First-principles data

formula, symmetry, functional, remark, result
tetragonal AuRuNb2, "P4/mmm, No. 123", r²SCAN, -, elastic constant C11 289 GPa; elastic constant C12 211 GPa; elastic constant C13 168 GPa; elastic constant C33 369 GPa; elastic constant C44 134 GPa; elastic constant C66 137 GPa
tetragonal AuPdSrAs2, "P4/nmm, No. 129", r²SCAN, -, elastic constant C11 127 GPa; elastic constant C12 62.9 GPa; elastic constant C13 72.0 GPa; elastic constant C33 139 GPa; elastic constant C44 29.3 GPa; elastic constant C66 16.4 GPa
triclinic Ni2MnV3P6O24, "P1, No. 1", r2SCAN+U, -, elastic constant C24 -11.3 GPa; elastic constant C25 1.4 GPa; elastic constant C26 -25.6 GPa; elastic constant C34 -11.1 GPa; elastic constant C35 -16.3 GPa; elastic constant C36 -9.1 GPa
BaYCuSe3, Cmcm, r2SCAN+rVV10, -, elastic constant C44 13.9 GPa; elastic constant C55 31.5 GPa; elastic constant C66 43.7 GPa
monoclinic Zn6PtMg2, "C2/m, No. 12", r²SCAN, elastically unstable, elastic constant C46 -20.0 GPa
triclinic CuSr2F8, "P-1, No. 2", r²SCAN, -, elastic constant C45 -6.8 GPa; elastic constant C46 -0.2 GPa; elastic constant C56 -1.4 GPa
orthorhombic C3H7CdNO6, "Pna21, No. 33", r2SCAN+rVV10, -, elastic constant C44 9.7 GPa; elastic constant C55 9.4 GPa; elastic constant C66 12.3 GPa
tetragonal ZrHoSb, "I4/mmm, No. 139", r2SCAN+rVV10, -, elastic constant C11 122 GPa; elastic constant C12 74.2 GPa; elastic constant C13 52.1 GPa; elastic constant C33 178 GPa; elastic constant C44 45.7 GPa; elastic constant C66 66.3 GPa
monoclinic Cu2Pd4Zr3, "C2/m, No. 12", r²SCAN, -, elastic constant C46 -3.9 GPa
Y2ZnGe2, C2/m, r²SCAN, -, elastic constant C11 141 GPa; elastic constant C12 54.8 GPa; elastic constant C13 33.2 GPa; elastic constant C22 151 GPa; elastic constant C23 57.4 GPa; elastic constant C33 166 GPa
monoclinic Ga2AuSr2, "C2/m, No. 12", r²SCAN, -, elastic constant C46 -1.5 GPa
orthorhombic La5CO4, "Immm, No. 71", r²SCAN, -, elastic constant C44 51.1 GPa; elastic constant C55 83.8 GPa; elastic constant C66 56.0 GPa
orthorhombic Zn3CuMg, "Cmcm, No. 63", r²SCAN, elastically unstable, elastic constant C11 143 GPa; elastic constant C12 66.8 GPa; elastic constant C13 46.7 GPa; elastic constant C22 146 GPa; elastic constant C23 55.2 GPa; elastic constant C33 123 GPa
Sr12Fe8O27, P-1, r2SCAN+U, -, elastic constant C44 73.3 GPa; elastic constant C55 73.6 GPa; elastic constant C66 92.0 GPa; elastic constant C14 0.0 GPa; elastic constant C15 -0.2 GPa; elastic constant C16 -0.7 GPa
monoclinic MoEuSr2O6, "P21/c, No. 14", r²SCAN, -, elastic constant C46 7.3 GPa
triclinic NbV3P6O24, "P1, No. 1", r2SCAN+U, -, elastic constant C11 136 GPa; elastic constant C12 11.8 GPa; elastic constant C13 47.2 GPa; elastic constant C22 129 GPa; elastic constant C23 42.9 GPa; elastic constant C33 69.7 GPa
monoclinic SrLaO4, "Cm, No. 8", r²SCAN, -, elastic constant C46 -0.8 GPa
monoclinic Cu10BaP4, "C2/m, No. 12", r²SCAN, -, elastic constant C44 47.7 GPa; elastic constant C55 35.7 GPa; elastic constant C66 36.6 GPa; elastic constant C15 11.0 GPa; elastic constant C25 -11.4 GPa; elastic constant C35 2.9 GPa
triclinic V2AuO6, "P-1, No. 2", r2SCAN+U, -, elastic constant C44 35.0 GPa; elastic constant C55 37.1 GPa; elastic constant C66 10.6 GPa; elastic constant C14 18.5 GPa; elastic constant C15 -12.1 GPa; elastic constant C16 -11.7 GPa
tetragonal CoCuYBaO5, "P4/nmm, No. 129", r2SCAN+U, -, elastic constant C11 345 GPa; elastic constant C12 89.2 GPa; elastic constant C13 67.9 GPa; elastic constant C33 172 GPa; elastic constant C44 49.1 GPa; elastic constant C66 51.7 GPa
monoclinic PtPd6Ti2, "C2/m, No. 12", r²SCAN, -, elastic constant C44 104 GPa; elastic constant C55 68.1 GPa; elastic constant C66 97.5 GPa; elastic constant C15 24.8 GPa; elastic constant C25 9.1 GPa; elastic constant C35 -34.8 GPa
trigonal MnLi2F6, "P-3m1, No. 164", r2SCAN+U, -, elastic constant C11 111 GPa; elastic constant C12 29.6 GPa; elastic constant C13 28.7 GPa; elastic constant C33 98.5 GPa; elastic constant C44 28.5 GPa; elastic constant C14 1.2 GPa
rhombohedral GaMn8Nb3, "R3m, No. 160", r²SCAN, -, elastic constant C11 188 GPa; elastic constant C12 21.0 GPa; elastic constant C13 40.8 GPa; elastic constant C33 212 GPa; elastic constant C44 74.4 GPa; elastic constant C14 -8.0 GPa
Pb4IF7, Cmcm, r²SCAN, -, elastic constant C11 64.5 GPa; elastic constant C12 29.2 GPa; elastic constant C13 40.3 GPa; elastic constant C22 51.3 GPa; elastic constant C23 32.5 GPa; elastic constant C33 75.6 GPa